monoclinic HfO₂ (P2₁/c, #14), Hᵢ–N_O, charge +2, on the O site with 3 Hf at 2.04 to 2.14 Å, atom: O with 1 N at 1.49 Å and 3 Hf at 2.21 to 2.26 Å, 1.5 Å from the defect by PBEsol ΔSCF on r2SCAN geometries (remark: such values missed their lab check) -> O 1s BE shift referenced to the same crystallographic site in the pristine host 2.85 eV, ΔE_B(O 1s) relative to the perfect-crystal O site average 2.61 eV
low-density a-InGaZnO₄ (ρ = 5.24 g/cm³), O atom (neighbours Zn at 1.85 Å (which has 3 O), Ga at 1.90 Å (5 O), Ga at 1.95 Å (4 O); 3.53 Å from the defect) at an O vacancy (charge 0; the missing O was bonded to 1 In, 1 Ga and 1 Zn; nearest metals Ga at 1.5 Å, In at 1.9 Å, Zn at 3.0 Å, Zn at 3.4 Å and Zn at 3.7 Å) by r2SCAN ΔSCF (remark: not checked against measurements; a learned potential made the glass) -> E_B(O 1s) − ⟨E_B(O 1s, defect-free film)⟩ 0.56 eV
monoclinic HfO2(001) on amorphous SiO2, O atom (bonded to 1 Si at 1.62 Å and 1 Hf at 1.98 Å with an angle of 139°; bonded to the added Hf; 2.4 Å into the amorphous SiO2 from the interface) at interstitial Hf (charge 0; 1.1 Å into the amorphous SiO2 from the interface) in a stack by r2SCAN ΔSCF on HSE06 geometries (remark: atoms' shifts narrowly missed their lab check; one small model of the interface; includes a wider rearrangement of the stack; atoms move off their sites) -> O 1s core-level shift (CLS) referenced to the same atom in the defect-free cell -1.51 eV
amorphous In-Ga-Zn oxide (In:Ga:Zn = 3:1:2), O atom (of a hydroxyl; neighbours In at 2.13 Å (which has 5 O), In at 2.16 Å (6 O); H at 0.973 Å; 0.97 Å from the defect) at interstitial H (charge +1; as a hydroxyl; nearest metals In at 2.6 Å, In at 2.7 Å, Ga at 2.9 Å, In at 3.0 Å and Ga at 3.1 Å) by HSE06 ΔSCF on r2SCAN geometries (remark: a learned potential made the glass; without the cell's charged background, about 0.2 eV higher per unit of positive charge) -> E_B(O 1s) − ⟨E_B(O 1s, defect-free film)⟩ 1.85 eV
beta-Ga2O3 (C2/m), interstitial Ga, charge +1, atom: O with 4 Ga at 1.93 to 2.12 Å, 2.0 Å from the defect by r2SCAN ΔSCF (remark: such values missed their lab check) -> O 1s BE shift referenced to the same crystallographic site in the pristine host 0.89 eV, ΔE_B(O 1s) relative to the perfect-crystal O site average 0.66 eV, initial-state component of the oxygen 1s XPS chemical shift, referenced to the same crystallographic site in the defect-free host 1.20 eV, screening contribution to the O 1s binding-energy shift with respect to the corresponding site in the pristine crystal -0.31 eV
amorphous In-Ga-Zn oxide (In:Ga:Zn = 2:1:1), O atom (neighbours Zn at 2.03 Å (which has 4 O), Zn at 2.03 Å (4 O), In at 2.13 Å (6 O), In at 2.25 Å (6 O)), defect-free, quenched sample 4 by HSE06 ΔSCF on r2SCAN geometries (remark: not checked against measurements; a learned potential made the glass) -> E_B(O 1s) − ⟨E_B(O 1s, defect-free film)⟩ -0.31 eV
amorphous SiO₂ layer on beta-Ga₂O₃(010), O atom (bonded to 2 Si at 1.61 to 1.62 Å with an angle of 140°; 6.2 Å into the amorphous SiO2 from the interface) in a stack by r2SCAN ΔSCF on HSE06 geometries (remark: atoms' shifts narrowly missed their lab check; one small model of the interface; includes this model's interface dipole) -> ΔE_B(O 1s) relative to the average inside β-Ga₂O₃ 1.06 eV
bare Rh(111), O atom (bonded to 3 Rh of the surface) of the adsorbed product of the step OH* → O* + H* (earlier: OH is adsorbed alone), coverage 1.01 per nm² by PBEsol ΔSCF on r2SCAN+rVV10 geometries (remark: not checked against measurements; the product may have lower forms) -> ΔBE(O 1s) vs. O bonded to 2 H in gas-phase H₂O, after adding the work function Φ of the adsorbate-free surface -4.47 eV